DFT results

## GaP (gallium phosphide) (P6_3/mmc)
revPBE results
remark: doubtful: it includes the strain energy of another functional's geometry
energy relative to zinc blende: 468.1 meV per atom

## ZnO (zinc oxide)
DFT-LDA results
remark: doubtful: it includes the strain energy of another functional's geometry
energy relative to zinc blende: -6.39 meV per atom

## rock-salt aluminum antimonide (Fm-3m)
r2SCAN+D3(BJ) results
remark: doubtful: it includes the strain energy of another functional's geometry
energy relative to zinc blende: 276.8 meV per atom

## WZ indium arsenide
SCAN results
energy relative to zinc blende: 9.13 meV per atom

## γ-CuI (F-43m), started as Pc
r2SCAN+D3(BJ) results
remark: doubtful: it includes the strain energy of another functional's geometry
energy relative to zinc blende: 0.19 meV per atom

## wurtzite CdS (P63mc)
Stillinger-Weber (force field) results
energy relative to zinc blende: 0.00 meV per atom

## GaN (gallium nitride)
Stillinger-Weber (force field) results
energy relative to zinc blende: 0.00 meV per atom

## wurtzite BP (P63mc)
GFN1-xTB (tight binding) results
energy relative to zinc blende: 18.72 meV per atom

## w-boron arsenide
revTPSS results
energy relative to zinc blende: 6.55 meV per atom